1. TlNO$_2$(10$\bar{1}$0) surface (space group P3$_1$21), 11.1-Å-thick slab: DFT-HSE06 EA 2.80 eV
2. InSbTe$_3$ (space group Pnma), free-standing 2D crystal, 3L: BEEF-vdW EA 4.62 eV